Computed values

With r2SCAN+rVV10, we obtain for Sr(H2PO4)2 (space group P1) an energy above hull of 0.0 meV/atom, a cohesive energy of 4.87 eV/atom and a density of 2.97 g/cm³.
Calculations on TlIn2PaBr8 (space group P2/m) with r2SCAN+rVV10 yield an electrons per atom (filled shells, Pa 6d) of 2.6, an electrons per atom (filled shells, Pa 5f) of 1.6, a band centre from the valence band top (filled shells, Pa 5f) of -2.60 eV, an electrons per atom (filled shells, Br 4p) of 5.2 and a band centre from the valence band top (filled shells, Br 4p) of -2.91 eV.
Calculations on Ta2VO6 (space group P42/mnm) with r2SCAN+U shifted to the HSE06 gap yield a refractive index at 589 nm (across c) of 2.63 and a refractive index at 589 nm (along c) of 3.17.
With r²SCAN, we obtain for Ti4MnCo3 (space group P4/mmm) a states at the Fermi level of 0.46 per eV per atom.